Simulation summary

r²SCAN+rVV10 predicts that a freestanding HfO₂ membrane with (100) faces and 5 cation layers, derived from the cubic Fm-3m polymorph (uncovered surfaces, symmetry kept fixed) (remark: not checked against measurements; keeps its phase only while its symmetry is held) has a mean bond length in cation layer 1 (counted from the surface, mean of both faces) of 2.074 Å, a mean bond length in cation layer 2 (counted from the surface, mean of both faces) of 2.164 Å and a mean bond length in cation layer 3 (counted from the surface, mean of both faces) of 2.187 Å.